Calculated properties

ordered Cd0.4Zn0.6Se [I-4m2], Cu substitutional on Zn (CuZn) (site 1 of 2), substituted fraction x = 1/9 by PET-MAD-S 1.6 (machine-learned potential) → substitution energy 1.61 eV